| Crystal | Symmetry | Method | Result | expt. |
|---|---|---|---|---|
| Cu2Te3 | Pmma | DFT (r2SCAN) | theoretical density 6.76 g/cm^3; signed distance to the hull of all other phases (positive above) 86 meV atom⁻¹; crystal binding energy relative to isolated atoms 2.91 eV/atom; N(E_F) 0.62 per eV per atom | - |
| trigonal Li₂SrO₂ | P3̄m1, trigonal | r²SCAN+rVV10 | theoretical density 3.74 g/cm^3; signed distance to the hull of all other phases (positive above) 72 meV atom⁻¹; crystal binding energy relative to isolated atoms 4.52 eV/atom | - |
| rhombohedral PrMo₆Se₈ | R3̄, rhombohedral | DFT (r2SCAN) | theoretical density 7.06 g/cm^3; signed distance to the hull of all other phases (positive above) -7 meV atom⁻¹; N(E_F) 0.56 per eV per atom | - |
| monoclinic Lu₂O₂(O₂) | C2/m, monoclinic | DFT (r2SCAN) | theoretical density 9.47 g/cm^3; signed distance to the hull of all other phases (positive above) 25 meV atom⁻¹; crystal binding energy relative to isolated atoms 6.53 eV/atom | - |
| NiAs-type MgTe | - | DFT (r2SCAN) | theoretical density 4.80 g/cm^3; signed distance to the hull of all other phases (positive above) 61 meV atom⁻¹; crystal binding energy relative to isolated atoms 2.99 eV/atom | MgTe (phase not stated): cohesive energy 2.86 eV per atom (heats of formation); MgTe (β, wurtzite, P63mc): density 3.81 g/cm³ |
| rhombohedral Cd₄TeS₇ | R3, rhombohedral | r²SCAN+rVV10 | theoretical density 4.99 g/cm^3; signed distance to the hull of all other phases (positive above) 71 meV atom⁻¹; crystal binding energy relative to isolated atoms 2.90 eV/atom | - |
| Ca2ScTaO6 | R3 | DFT (r2SCAN) | theoretical density 5.36 g/cm^3; signed distance to the hull of all other phases (positive above) 20 meV atom⁻¹; crystal binding energy relative to isolated atoms 6.78 eV/atom | - |
| monoclinic NiCu₅SnGe | Pm, monoclinic | hybrid DFT (HSE06) | theoretical density 8.91 g/cm^3; signed distance to the hull of all other phases (positive above) 37 meV atom⁻¹ | - |
| hexagonal Ta₂NbN₃ | P6̄, hexagonal | DFT (r2SCAN) | theoretical density 12.05 g/cm^3; signed distance to the hull of all other phases (positive above) -1 meV atom⁻¹; crystal binding energy relative to isolated atoms 7.44 eV/atom; N(E_F) 0.09 per eV per atom | - |
| YNiSi3 | Cmmm | DFT (r2SCAN) | theoretical density 4.74 g/cm^3; signed distance to the hull of all other phases (positive above) -12 meV atom⁻¹; crystal binding energy relative to isolated atoms 5.26 eV/atom; N(E_F) 0.24 per eV per atom | - |
| monoclinic Ba₅Sn₂O₉ | C2/m, monoclinic | DFT (r2SCAN) | theoretical density 6.48 g/cm^3; signed distance to the hull of all other phases (positive above) 27 meV atom⁻¹; crystal binding energy relative to isolated atoms 5.25 eV/atom | - |
| LiMg4AlV4O10 | C2/m | r²SCAN+U | theoretical density 4.36 g/cm^3; signed distance to the hull of all other phases (positive above) 32 meV atom⁻¹ | - |
| InIr(BO3)2 | R-3 | DFT (r2SCAN) | theoretical density 7.14 g/cm^3; signed distance to the hull of all other phases (positive above) 67 meV atom⁻¹; crystal binding energy relative to isolated atoms 5.82 eV/atom | - |
| cubic LaPtCu₄ | F4̄3m, cubic | DFT (r2SCAN) | theoretical density 10.66 g/cm^3; signed distance to the hull of all other phases (positive above) 111 meV atom⁻¹; crystal binding energy relative to isolated atoms 4.51 eV/atom; N(E_F) 0.60 per eV per atom | - |
| trigonal Ba₂Y₉B₁₂ | P321, trigonal | r²SCAN+rVV10 | theoretical density 4.72 g/cm^3; signed distance to the hull of all other phases (positive above) 105 meV atom⁻¹; crystal binding energy relative to isolated atoms 5.59 eV/atom; N(E_F) 0.51 per eV per atom | - |
| TlLaSe2 | R-3m | r²SCAN+rVV10 | theoretical density 6.57 g/cm^3; signed distance to the hull of all other phases (positive above) -4 meV atom⁻¹; crystal binding energy relative to isolated atoms 4.64 eV/atom | - |
| Pb2IrO6 | P42/mnm | DFT (r2SCAN) | theoretical density 9.88 g/cm^3; crystal binding energy relative to isolated atoms 4.25 eV/atom; N(E_F) 0.103 per eV per atom | - |
| tetragonal Ca₃SiO₅ | P4/nmm, tetragonal | DFT (r2SCAN) | theoretical density 3.08 g/cm^3; crystal binding energy relative to isolated atoms 6.07 eV/atom | Ca3SiO5 (hatrurite, R3m): density 3.02 g/cm³ (X-ray density) |
| orthorhombic MgMoB₄ | Pbam, orthorhombic | DFT (r2SCAN) | theoretical density 4.66 g/cm^3; signed distance to the hull of all other phases (positive above) 147 meV atom⁻¹; crystal binding energy relative to isolated atoms 5.56 eV/atom; N(E_F) 0.06 per eV per atom | - |
| monoclinic Ac₄TeS₅ | Cc, monoclinic | r²SCAN+rVV10 | theoretical density 6.76 g/cm^3; signed distance to the hull of all other phases (positive above) 86 meV atom⁻¹; crystal binding energy relative to isolated atoms 5.71 eV/atom | - |
| KTi4GeO2Te2 | P4mm | DFT (r2SCAN) | theoretical density 4.85 g/cm^3; signed distance to the hull of all other phases (positive above) 221 meV atom⁻¹; crystal binding energy relative to isolated atoms 4.87 eV/atom; N(E_F) 0.32 per eV per atom | - |
| CuZn2InTe2Se2 | C2 | r²SCAN+rVV10 | theoretical density 5.75 g/cm^3; signed distance to the hull of all other phases (positive above) 38 meV atom⁻¹; crystal binding energy relative to isolated atoms 3.10 eV/atom | - |
| BaPbAlSbO6 | F-43m | DFT (r2SCAN) | theoretical density 7.92 g/cm^3; signed distance to the hull of all other phases (positive above) 77 meV atom⁻¹; crystal binding energy relative to isolated atoms 5.05 eV/atom | - |
| hexagonal TaW₃C₄ | P6̄m2, hexagonal | DFT (r2SCAN) | theoretical density 15.19 g/cm^3; signed distance to the hull of all other phases (positive above) 118 meV atom⁻¹; crystal binding energy relative to isolated atoms 7.98 eV/atom; N(E_F) 0.33 per eV per atom | - |